DFT results

Formula & Space group & Case & Theory & Remark & Result \\
\hline
Al$_3$Ga$_4$PAs$_6$ & R3m, #160 & [0001] axis strained uniaxially by +1.5% & SevenNet-0 (machine-learned potential) & - & min. optical phonon freq. at Γ (imag. as negative) 33.98 cm⁻¹ \\
AlNb$_2$W$_3$ intermetallic & P4/mmm, #123 & - & DFT-LDA & - & theoretical VBM–CBM gap 0.00 eV \\
Os$_2$Ca$_2$Ge$_2$C & C2/m, #12 & - & r²SCAN+SOC & - & D(E) averaged from about 0.4 eV below to about 0.4 eV above E$_F$ 0.339 states/eV per atom \\
Ca2Sn2SiP & P4mm & on the lattice of Ca2Sn2AsP & DFT (r2SCAN) & - & nearest-neighbor distance averaged over all atoms 2.628 Å; average distance from the Si site to the atoms in its nearest-neighbour shell 2.480 Å \\
Cu$_3$AuSb$_8$ (copper gold antimonide) & C2/m, #12 & - & DFT (r2SCAN) & - & average distance d$_{avg}$ from Cu to the 6 nearest atoms 2.660 Å; average distance d$_{avg}$ from Au to the 6 nearest atoms 2.769 Å \\
RuPt$_2$Ag intermetallic & P4/mmm, #123 & - & PET-OMAD-S (machine-learned potential) & - & incompressibility 212 GPa \\
CaPdNiP2 & I-4m2 & - & DFT (PBEsol) & without LO-TO splitting & highest phonon wavenumber at q = 0 (without LO–TO splitting) 415 cm⁻¹ \\
SrPbP & P4/nmm & - & hybrid DFT (HSE06) & - & elastic stiffness constant C$_{33}$ 84.89 GPa; elastic stiffness constant C$_{44}$ 19.27 GPa; Poisson's ratio from the Hill-averaged bulk and shear moduli 0.258; speed of sound (longitudinal, polycrystalline) 3.479 km/s; transverse elastic wave velocity in the polycrystal 1.988 km/s; Debye temperature (elastic) 211.5 K \\